First-principles data

[r2SCAN on HSE06 geometries] sapphire (alumina), vacancy-N pair (Vac_O–N_O), charge +2, spin 1/2, about C1 symmetry, nucleus: Al with 4 O at 1.75 to 1.96 Å and 1 N at 1.86 Å, 1.86 Å from the atom with the most spin (remark: the sign means little, as η is near 1): e²qQ/h of ²⁷Al = 7.44 MHz
[HSE] wurtzite aluminum nitride [P63mc, no. 186], Cl replacing N, charge +1, spin 1/2, about Cs symmetry, nucleus: Al with 4 N at 1.90 to 1.93 Å and 1 Al at 2.59 Å, 2.59 Å from the atom with the most spin, mean of 2 alike: e²qQ/h of ²⁷Al = 2.68 MHz, ηQ = 0.60, Voronoi atomic spin population ρ = 0.109 electrons, s-orbital spin population in the atom's PAW sphere = 0.001 electrons, p-orbital spin population in the atom's PAW sphere = 0.017 electrons, d-projected spin magnetization within the atom's PAW sphere = 0.015 electrons